Computed values

[r²SCAN+rVV10] α-cristobalite SiO2(101) with 4.9 single Si-OH groups per nm², reaction O-Mn(C5H5)* + H2O → O-Mn(OH)* + CpH (co-reactant's ligand exchange; following O-H* + MnCp2 → O-Mn(C5H5)* + CpH; the grafted Mn is bonded to one O and one OH of the surface), 1.63 nm² surface cell (remark: not checked against measurements; the reference surface isn't in its lowest form; the reference surface relaxed to a lower form): adsorption energy before reaction, E(adsorbed) − E(separated) = -0.78 eV, reaction energy after desorption of the gaseous product, relative to the separated reactants = 0.14 eV, reaction energy ΔE, separated reactants → adsorbed products (before desorption) = -0.66 eV, desorption energy of the volatile product = 0.80 eV
[r²SCAN+rVV10] H-terminated Ge(100)-(2×1) (one H per dimer atom), etch step (*Ge)2(*GeH)Ge• + CH3F(g) → (*Ge)2(*GeH)GeF + CH3(g) (the dangling bond taking F from CH3F), 1.28 nm² surface cell (remark: not checked against measurements): E_ads = E(surface + reactant) − E(surface) − E(reactant) = -0.23 eV, relative energy of the separated products (separated reactants = 0) = -0.08 eV, energy of the adsorbed products relative to the separated reactants = -0.24 eV, E_des of the gaseous product = 0.16 eV
[RPBE//r²SCAN+rVV10] (0001)-oriented β-Si3N4 covered by OH and NH species at respective areal densities of 6.0 and 6.0 per nm², etch step (*N)2(*NH)Si(OH) + HF(g) → (*N)2(*NH)SiF + H2O(g) (HF replacing OH), 1.50 nm² surface cell (remark: not checked against measurements; the surface is metastable, as it has a lower form): E_ads = E(surface + reactant) − E(surface) − E(reactant) = -0.26 eV, relative energy of the separated products (separated reactants = 0) = -0.41 eV
[HSE06-D3(BJ)//r²SCAN+rVV10 with a ωB97M-V cluster correction] Si(111) with a single hydrogen atom chemisorbed on each first-layer silicon atom, etch step (*Si)GeH2Cl + H2O(g) → *SiH + GeH2Cl(OH)(g) (H2O breaking the last Ge-Si back bond), 1.15 nm² surface cell (remark: not checked against measurements): E_ads = E(surface + reactant) − E(surface) − E(reactant) = -0.22 eV, relative energy of the separated products (separated reactants = 0) = 0.33 eV, energy of the adsorbed products relative to the separated reactants = 0.08 eV, E_des of the gaseous product = 0.25 eV